Computed values

We ran DFT (PBEsol) on tetragonal Cu₈In (No. 139) and found that its formation energy from the elements is 0.0 eV/atom. When hexagonal Mo₂Ir₃Rh₃ (No. 187) is calculated with r2SCAN meta-GGA, the density of electronic states g(E) within roughly 0.4 eV on either side of the Fermi level is 0.710 states/eV per atom. We ran HSE06 hybrid DFT on As substituting for Te (site 1 of 5) in Pb6SnSe2Te5 (I4mm) (10% As) and found that its computed width of the largest electronic gap close to EF is 0.668 eV and its computed energy gap between occupied and unoccupied states is 0.000 eV. When Sn3Ge5SeTe7 (P1) is calculated with HSE12, the computed width of the largest electronic gap close to EF is 0.656 eV and the computed energy gap between occupied and unoccupied states is 0.656 eV.